Calculated properties

Task: estimate the DFT (PBE) result for La2Co2AlAs (P4mm) ((001) biaxial strain, ε = +1%).
Answer: strain perpendicular to the (001) plane -1.104 %

Task: estimate the DFT (PBEsol) result for SnSi2CGe2 (I-4m2) ((001) biaxial strain, ε = +0.8%).
Answer: strain perpendicular to the (001) plane -0.940 %

Task: estimate the DFT (PBE) result for AgAlTe2 (I-42d) ((001) biaxial strain, ε = -0.8%).
Answer: strain perpendicular to the (001) plane 1.036 %

Task: estimate the DFT (PBEsol) result for NbNi9Ga2 (P4/mmm) (+1% biaxial strain in the (001) plane).
Answer: strain perpendicular to the (001) plane -1.240 %

Q: What does DFT (PBEsol) give for tetragonal BaFe2As2 (I4/mmm) ((001) biaxial strain, ε = -1.2%)?
A: The strain perpendicular to the (001) plane is 1.683 %.

Q: What does DFT (PBEsol) give for α-LiFeO2-type LiInO2 ((001) biaxial strain, ε = +1.2%)?
A: The strain perpendicular to the (001) plane is -1.755 %.

Q: What does DFT-LDA give for MnO (I-4m2) (+1.5% biaxial strain in the (001) plane)?
A: The strain perpendicular to the (001) plane is -2.370 %.

Q: What does DFT (PBEsol) give for MnCoPd3Ni3 (P-4m2) ((001) biaxial strain, ε = +0.5%)?
A: The strain perpendicular to the (001) plane is -0.571 %.

Task: estimate the DFT (PBEsol) result for NaLaTi2O6 (I-42m) (+2.4% biaxial strain in the (001) plane).
Answer: strain perpendicular to the (001) plane -1.523 %

Task: estimate the DFT (PBEsol) result for Hf2RuNi (P4/mmm) (-1% biaxial strain in the (001) plane).
Answer: strain perpendicular to the (001) plane 0.983 %

Q: What does r2SCAN meta-GGA give for famatinite (Cu3SbS4) ((001) biaxial strain, ε = -0.75%)?
A: The strain perpendicular to the (001) plane is 0.936 %.

Q: What does DFT (PBEsol) give for FeCoO2 (P4/mmm) ((001) biaxial strain, ε = -1.5%) (remark: not the ground state)?
A: The strain perpendicular to the (001) plane is 1.733 %.

Task: estimate the DFT (PBE) result for Na4LiF5 (I4/mmm) ((001) biaxial strain, ε = -1%).
Answer: strain perpendicular to the (001) plane 0.541 %

Task: estimate the DFT (PBEsol) result for TiTa3Co8 (P-4m2) ((001) biaxial strain, ε = -3%).
Answer: strain perpendicular to the (001) plane 2.923 %

Task: estimate the DFT (PBEsol) result for RuNiAl2 (P4/mmm) (-3% biaxial strain in the (001) plane).
Answer: strain perpendicular to the (001) plane 2.593 %

Q: What does DFT (PBEsol) give for Cs2BaSnI6 (P4/m) (-0.5% biaxial strain in the (001) plane)?
A: The strain perpendicular to the (001) plane is 0.186 %.